DFT results

At the BEEF-vdW level, InAg$_{6}$Ni$_{3}$Sb (Cm, #8) (remark: doubtful: it includes the strain energy of another functional's geometry) shows an alloy formation enthalpy from the C2/m parent compounds Ni$_{3}$Ag$_{6}$In$_{2}$ and Ni$_{3}$Ag$_{6}$Sb$_{2}$ of -0.355 meV/atom.